[harmonic transition-state theory on optB88-vdW//rev-vdW-DF2] elementary step *SiH3Cl → *SiH2Cl + *H on Si-terminated C54-TiSi2(111) in the presence of 4.4 preadsorbed CH3CH(CH3)O per nm², A = 1.36 nm² (remark: the same calculation in rev-vdW-DF2 missed its lab check on clean surfaces' barriers; the layer has a lower arrangement that the search missed; the surface itself rearranges; counts from the reactant's rearranged layer; the top may be too high, as its layer is in a higher form than the reactant's; the search may have missed a lower arrangement of the layer; any barrier to entering the layer is left out): log10 γ (reaction probability per gas-phase collision with the surface, no blocking by the layer, 300 °C) = -6.8